First-principles data

Compound & Case & Theory & Remark & Absolute height of the 1st of 3 peaks in the oxygen K-edge absorption spectrum [Mb] & Oxygen K-edge photoabsorption cross section at peak 2 of 3 [Mb] & Photoabsorption cross-section σ at the 3rd of 3 O K-edge peaks [Mb] \\
\hline
low-density a-InGaZnO$_{4}$ (ρ = 5.24 g/cm³) & O atom (neighbours Ga at 1.83 Å (which has 4 O), Ga at 1.89 Å (5 O), Ga at 1.95 Å (5 O)), quenched, defect-free, sample ID 1, 1 eV broadening applied, energy calibrant: measured ZnO peak & LAK with a full core hole on r2SCAN geometries & not checked against measurements; a learned potential made the glass & 1.21 & 0.76 & 0.74 \\